[revPBE] ordered Ga0.5Al0.5Sb(11-20) in R3m, 4.4 Å thick film (remark: doubtful: it includes the strain energy of another functional's geometry): surface energy = 0.4 J/m²